According to DFT (r2SCAN), KW₆Te₈ [#148] has a shear modulus of 21 GPa and a Young's modulus E of 53 GPa.
According to DFT (r2SCAN), Ac3Cu4Si4 [Pmmn] has a shear modulus of 41 GPa and a Young's modulus E of 102 GPa.
At the r²SCAN+rVV10 level, Na₆Li₆MgO₇ [#148] shows a shear modulus of 13 GPa and a Young's modulus E of 36 GPa.
At the DFT (r2SCAN) level, LiNi₈Ga₃O₁₆ [#6] shows a shear modulus of 69 GPa and a Young's modulus E of 186 GPa.
At the DFT-PBEsol level, NaLa2Th2Os [P-3m1] shows a shear modulus of 13 GPa and a Young's modulus E of 34 GPa.
At the DFT (r2SCAN) level, Ta₂FeAl₃ [#194] shows a shear modulus of 124 GPa and a Young's modulus E of 299 GPa.
At the r²SCAN+rVV10 level, PrC₁₂Br₂ [#71] shows a shear modulus of 66 GPa and a Young's modulus E of 163 GPa.
According to DFT (r2SCAN), CoIr₂ [#166] has a shear modulus of 163 GPa and a Young's modulus E of 416 GPa.
At the r²SCAN+rVV10 level, MgCdSb4SiBr8 [Cm] shows a shear modulus of 9 GPa and a Young's modulus E of 22 GPa.
According to DFT (r2SCAN), NASICON-type NaTi₂(AsO₄)₃ has a shear modulus of 47 GPa and a Young's modulus E of 122 GPa.
According to r²SCAN+rVV10, NiW4Mo3S14 [R3] has a shear modulus of 49 GPa and a Young's modulus E of 122 GPa.
According to DFT (r2SCAN), CaHfN₂ [#194] has a shear modulus of 127 GPa and a Young's modulus E of 308 GPa.
According to DFT (r2SCAN), MnAl₂GeN₄ [#31] has a shear modulus of 102 GPa and a Young's modulus E of 260 GPa.
According to DFT (r2SCAN), Mn₄Co₃ [#148] has a shear modulus of 104 GPa and a Young's modulus E of 259 GPa.
At the DFT-PBEsol level, Ra₄Sb₃ [#220] shows a shear modulus of 13 GPa and a Young's modulus E of 33 GPa.
According to DFT (r2SCAN), Cs₂Mg₅B₄N₈ [#15] has a shear modulus of 18 GPa and a Young's modulus E of 48 GPa.